Simulation summary

r2SCAN predicts that the lithium/zinc sulfide (001) metal-semiconductor junction has an interface energy per unit area of -4.42 J/m².
r²SCAN+rVV10 predicts that cubic FeCo(110) covered by cubic NiMnSb(110) has a work of interfacial separation of 3.53 J/m², a minimum atom–atom distance between film and substrate of 2.47 Å and a ΔΦ (NiMnSb relative to FeCo) of -0.475 eV.